Computed values

With DFT-HSE06, we obtain for Zn on Ga's site next to Zn on Ga's site in zinc-blende GaP (F-43m) (charge -1, spin 1/2, about C2v symmetry, nucleus: Ga with 4 P at 2.34 to 2.37 Å, 4.5 Å from the atom with the most spin, mean of 4 alike) (remark: probably depends on the cell's size; the isotropic part lacks core polarization) a smallest-magnitude principal value of the ⁶⁹Ga hyperfine tensor of -18.4 MHz, a gallium-69 hyperfine parameter along the principal axis of second-strongest coupling of -19.3 MHz and a gallium-69 hyperfine parameter along the principal axis of strongest coupling of -20.4 MHz.
Calculations on the wet-etch step in which HF2⁻(aq) breaks the Si-Si bond of Si(OH)3-Si(SiH3)(GeH3)2 (cluster model of SiGe) (3 added explicit waters, c(etchant) = 1 mol/L, along the associative path) with PBE0-D3(BJ)/SMD//B3LYP-D4 (remark: this method missed its lab check) yield a Gibbs energy ΔG of the post-reactive complex relative to the reactants at infinite separation (25 °C) of -76.6 kJ/mol.
Calculations on the reaction O-H* + FeCp2 → O-Fe(C5H5)* + CpH (first ligand exchange) on hydroxylated (0001) surface of α-Al2O3 with a bridging OH density of 15.3 nm⁻² (1.37 nm² surface cell) with transition-state theory on ωB97M-V//r2SCAN+rVV10 (remark: r2SCAN+rVV10 missed its lab check on barriers; a spin crossing wasn't calculated; its electronic state is in doubt) yield a log10 of the rate coefficient in s⁻¹ for crossing the barrier out of the adsorbed state at 100 °C of -28.3, a log10 of the rate coefficient in s⁻¹ for crossing the barrier out of the adsorbed state at 200 °C of -19.2, a log10 of the rate coefficient in s⁻¹ for crossing the barrier out of the adsorbed state at 300 °C of -13.3 and a log10 of the rate coefficient in s⁻¹ for crossing the barrier out of the adsorbed state at 400 °C of -9.2.
Calculations on RhCl(CO)2* on CO-precovered Rh(211), 7.5 CO nm⁻² (surface cell area 1.07 nm²) with rev-vdW-DF2 (remark: this method missed its lab check on clean surfaces) yield an adsorption energy ΔE_ads (exothermic negative) of -3.49 eV.
Calculations on an ordered monolayer of the alkyne C6H10 (R-C≡CH → RCC* + ½ H2, R = butyl) on bare Pt(111) (4.28 molecules per nm², 2 per cell) with optB88-vdW on rev-vdW-DF2 geometries (remark: not checked against measurements; noisy by about 0.05 eV) yield a bare-substrate work function of 5.99 eV.
With DFT-r2SCAN, we obtain for vacancy-mediated rhenium diffusion in trimolybdenum silicide (Mo3Si) (Pm-3n, No. 223) (on the Mo sublattice, in a pair with one Mo vacancy) a Bader atomic charge of rhenium in the transition-state configuration of -0.64 e, a μ(Re) at the transition state of 0 μ_B, a relaxation volume at the saddle point of -2.5 Å³, a shortest Re–Si separation in the transition-state geometry of 2.40 Å and a shortest Re–Mo separation in the transition-state geometry of 2.49 Å.
Calculations on Be on Si's site next to Cl on C's site in 4H-SiC (P63mc) (on the hexagonal site of C and the quasi-cubic site of Si, net spin 0 μB at charge +1 and 1 μB at charge 0, in a metastable form at charge +1) with DFT-HSE06 (remark: depends on the cell's size; such energies were too low in their lab check) yield a vertical optical emission energy, conduction band to defect, charge +1 before capture of 0.15 eV, an E_abs for electron photoemission to the conduction band from q = 0 (vertical) of 1.27 eV, a vertical luminescence energy for valence-band hole capture, initial defect charge 0 of 1.87 eV and a vertical photoionization energy for hole emission from charge state +1 of 2.99 eV.
With DFT-r2SCAN, we obtain for an In atom (bonded to 5 O; to 6 O without the defect; 2.05 Å from the defect) at an O vacancy (charge +2; the missing O was bonded to 1 In and 2 Ga; nearest metals In at 2.1 Å, Ga at 2.2 Å, Ga at 2.4 Å, Ga at 3.0 Å and Ga at 3.7 Å) in amorphous ternary oxide containing indium and gallium in a mole ratio of 1 to 2 (remark: such values missed their lab check, which had only other elements; a learned potential made the glass; includes a lasting rearrangement of the glass) a ¹¹⁵In nuclear quadrupole coupling constant (C_Q) of 293 MHz and an asymmetry ηQ of the quadrupole coupling tensor of 0.49.